Task: estimate the r2SCAN+rVV10 result for Cs2Zn10P3Br13 (space group Cm, No. 8).
Answer: crystallographic density D_x 4.28 g/cm^3, E_compound − E_competing phases 7 meV per atom and cohesive energy 2.70 eV per atom

Q: What does r2SCAN give for barium zinc fluoride (space group Cmc21, No. 36)?
A: The crystallographic density D_x is 5.21 g/cm^3, the E_compound − E_competing phases is 2 meV per atom and the cohesive energy is 4.58 eV per atom.

Q: What does PBEsol give for NaMgBO3 (space group C2/c, No. 15)?
A: The crystallographic density D_x is 2.94 g/cm^3.

Q: What does r2SCAN+rVV10 give for InAlSeS2 (space group Cmc21, No. 36)?
A: The crystallographic density D_x is 4.05 g/cm^3, the E_compound − E_competing phases is 29 meV per atom and the cohesive energy is 4.00 eV per atom.

Q: What does r2SCAN+rVV10 give for zirconium monotelluride (space group P63/mmc, No. 194)?
A: The crystallographic density D_x is 7.60 g/cm^3, the E_compound − E_competing phases is 55 meV per atom, the cohesive energy is 5.26 eV per atom and the density of states at the Fermi level is 0.33 per eV per atom.

Q: What does r2SCAN+rVV10 give for FeOCl-type zirconium nitride bromide?
A: The crystallographic density D_x is 4.77 g/cm^3, the E_compound − E_competing phases is 43 meV per atom and the cohesive energy is 5.99 eV per atom.

Task: estimate the r2SCAN result for double perovskite Ca2LuSbO6.
Answer: crystallographic density D_x 6.14 g/cm^3, E_compound − E_competing phases -46 meV per atom and cohesive energy 5.76 eV per atom

Q: What does r2SCAN give for AcCuO3 (space group Pm-3m, No. 221)?
A: The crystallographic density D_x is 9.38 g/cm^3, the cohesive energy is 5.47 eV per atom and the density of states at the Fermi level is 0.068 per eV per atom.

Task: estimate the r2SCAN result for pyrite-type platinum dibismuthide (space group Pa-3, No. 205).
Answer: crystallographic density D_x 13.13 g/cm^3, E_compound − E_competing phases 13 meV per atom, cohesive energy 3.68 eV per atom and density of states at the Fermi level 0.28 per eV per atom
As measured, PtBi2 (Pa-3) has a density of 13.526 g/cm³ (pyrite, 298 K).

Task: estimate the PBEsol result for KCo2As2 (space group I4/mmm, No. 139).
Answer: crystallographic density D_x 5.48 g/cm^3 and density of states at the Fermi level 0.38 per eV per atom

Q: What does r2SCAN+rVV10 give for ZnTe (space group P6422)?
A: The crystallographic density D_x is 6.29 g/cm^3, the E_compound − E_competing phases is 141 meV per atom and the cohesive energy is 2.49 eV per atom.
When ZnTe (F-43m) is measured, the density is 5.64 g/cm³ (300 K) and the cohesive energy is 2.4 eV per atom.

Q: What does r2SCAN give for Ti2Fe3Sn (space group P-3m1) (no spin)?
A: The crystallographic density D_x is 8.01 g/cm^3 and the cohesive energy is 4.56 eV per atom.